First-principles data

| Formula | Symmetry | System | Functional | Remark | Result | measured |
|---|---|---|---|---|---|---|
| Ni3Cu3Sn2 | R3m | at 3 GPa | WC | - | density of states within about 0.2 eV of the Fermi level 0.452 states/eV per atom | - |
| ordered NbAs0.5P0.5 | Imm2 | (001) in-plane biaxial strain of +0.8% | vdW-DF-C09 | doubtful | density of states within about 0.2 eV of the Fermi level 0.180 states/eV per atom; mean Fermi velocity 3.096 10⁵ m/s | - |
| PdNi3Sn4 | Pm | - | PBEsol+SOC | - | density of states within about 0.2 eV of the Fermi level 0.286 states/eV per atom | - |
| V2MoRu3Si3 | Amm2 | - | r²SCAN+rVV10 | - | density of states within about 0.2 eV of the Fermi level 0.913 states/eV per atom | - |
| NiPd | R-3m | - | PBE | - | density of states within about 0.2 eV of the Fermi level 1.496 states/eV per atom; mean Fermi velocity 3.046 10⁵ m/s; spin polarisation near the Fermi level -75.49 %; largest spin moment on one atom 0.822 μB | - |
| BeMg | P-6m2 | at 8 GPa | LDA | - | density of states within about 0.2 eV of the Fermi level 0.214 states/eV per atom | - |
| α-Ti | P63/mmc | +2.25% uniaxial strain along [0001], other dimensions held | PBEsol | - | density of states within about 0.2 eV of the Fermi level 1.097 states/eV per atom; mean Fermi velocity 2.684 10⁵ m/s; energy relative to the unstrained cell 4.990 meV/atom; uniaxial stress, positive in tension 4.287 GPa | - |
| TiWO5 | Amm2 | shear strain of +6.75% between the [100] and [010] directions | PBEsol | - | density of states within about 0.2 eV of the Fermi level 0.089 states/eV per atom; energy relative to the unstrained cell 11.94 meV/atom; shear stress 4.376 GPa | - |
| gold (Au) | Fm-3m | at 6 GPa | PBEsol | - | density of states within about 0.2 eV of the Fermi level 0.278 states/eV per atom; mean Fermi velocity 13.50 10⁵ m/s; melting point 1417 K | Au (cubic, Fm-3m) at ambient pressure: melting point = 1064.4 °C |
| CoCd | P-6m2 | on the lattice of CoZn | SCAN | - | density of states within about 0.2 eV of the Fermi level 0.780 states/eV per atom; mean Fermi velocity 3.654 10⁵ m/s; spin polarisation near the Fermi level -68.15 %; largest spin moment on one atom 1.607 μB | - |
| W3Re | R-3m | - | LDA | - | density of states within about 0.2 eV of the Fermi level 0.708 states/eV per atom; mean Fermi velocity 6.698 10⁵ m/s | - |
| Zr2SeTe3 | P3m1 | - | LDA | doubtful | density of states within about 0.2 eV of the Fermi level 0.350 states/eV per atom | - |
| rock-salt TaC | Fm-3m | - | MS2 | - | density of states within about 0.2 eV of the Fermi level 0.306 states/eV per atom; mean Fermi velocity 9.821 10⁵ m/s | - |
| YGaSb2 | C222_1 | at the lattice parameters of LaGaSb2 | PBEsol | doubtful | density of states within about 0.2 eV of the Fermi level 0.223 states/eV per atom | - |
| MoPt5 | Cm | (001) in-plane biaxial strain of +2% | PBE | - | density of states within about 0.2 eV of the Fermi level 0.937 states/eV per atom | - |
| ZnTiIr2 | Fm-3m | (111) in-plane biaxial strain of -2.4% | r²SCAN | doubtful | density of states within about 0.2 eV of the Fermi level 0.078 states/eV per atom | - |